Computed values

r2SCAN+rVV10 run on hydroxylated α-Al2O3 (0001) facet with bridge-bonded OH at a surface concentration of 15.3/nm², O atom (in CH3AlClO3; bonded to H and O; accepting an H bond from O, donating an H bond to Cl) of the adsorbed product of the step O-AlMeCl* + O3 → O-AlCl(CH2-OOOH)* (earlier: AlMe2Cl monomer binds at O-H and loses Me as CH4), areal coverage of 0.73 per square nanometer (remark: the product may have lower forms) finished: internuclear distance of the oxygen-hydrogen bond = 0.99 Å, bonded O–O distance = 1.44 Å, H···A distance as acceptor A in O–H···A = 1.90 Å, donated H-bond length (H···Cl) = 2.20 Å, height along the surface normal, measured from the adsorbate-free slab's topmost heavy atom = 2.6 Å
r2SCAN+rVV10 run on La2O3(0001) (hexagonal, hydroxylated, 10.0 OH/nm²), surface O atom (bonded to H and 2 La; accepting an H bond from N; 0.1 Å above the adsorbate-free surface's top heavy atom) beside intact adsorbed aniline, areal coverage of 0.83 per square nanometer (remark: one of several forms of this termination; the surface is metastable, as it has a lower form; a bond of the surface opens) finished: internuclear distance of the oxygen-hydrogen bond = 0.96 Å, min. O-La bond distance = 2.53 Å, distance from O to its farthest bonded La neighbor = 2.57 Å, H···A distance as acceptor A in N–H···A = 1.85 Å
r2SCAN+rVV10 run on SiO2(101) (α-cristobalite, single SiOH: 4.9 nm⁻²), surface O atom (bonded to H and Si, and to Ga of the adsorbate; donating an H bond to O; 0.1 Å below the adsorbate-free surface's top heavy atom) beside the adsorbed product of the step O-GaEt2* + NH3 → O-GaEt(NH2)* + C2H6 (earlier: GaEt3 binds at O-H and loses Et as C2H6), areal coverage of 0.61 per square nanometer (remark: the product may have lower forms) finished: internuclear distance of the oxygen-hydrogen bond = 0.98 Å, internuclear distance of the oxygen-silicon bond = 1.67 Å, O–Ga(ads) bond length = 2.14 Å, donated H-bond length (H···O) = 2.03 Å
r2SCAN+rVV10 run on bare (-111) surface of monoclinic ZrO2, surface O atom (bonded to H and 2 Zr; 0.1 Å above the adsorbate-free surface's top heavy atom) beside reacted CF3COOH (split into C2F3O2 (on Zr) and H (on O)), areal coverage of 0.75 per square nanometer (remark: other products may be lower) finished: internuclear distance of the oxygen-hydrogen bond = 0.96 Å, min. O-Zr bond distance = 2.17 Å, distance from O to its farthest bonded Zr neighbor = 2.24 Å